{"formula": "BiLiNa₂", "sg": "R3m", "xc": "r2SCAN+rVV10", "cell volume per atom [Å^3/atom]": 25}
{"formula": "potassium hexafluoroyttrate", "sg": "Fm3̄m", "xc": "HSE06 hybrid DFT", "calculated min. direct gap [eV]": 7.96}